{"compound": "cubic Laves phase NbCo2", "method": "optB86b-vdW", "net magnetization [μB per atom]": 0.00}
{"compound": "perovskite RbMnF3", "space_group": "#221", "method": "GGA-PBEsol", "remark": "in its own antiferromagnetic order", "net magnetization [μB per atom]": 0.00}
{"compound": "monoclinic NaV2O4", "space_group": "#15", "method": "revTPSS", "remark": "in its own antiferromagnetic order", "net magnetization [μB per atom]": 0.00}
{"compound": "BiMn2O5", "space_group": "Pbam", "method": "B3LYP", "remark": "in its own antiferromagnetic order", "net magnetization [μB per atom]": 0.00}